DFT results

With ωB97M-V/SMD//B3LYP-D4 with no outer waters, we obtain for aqueous [Au(C3H3N2)2]⁻ (linear, singlet, ligand bound by 2 ring N; ligand, in any protonation state: imidazole) an intrinsic atomic orbital charge on Au of 0.43 e and a mean intrinsic atomic orbital charge per imidazole ligand of -0.72 e.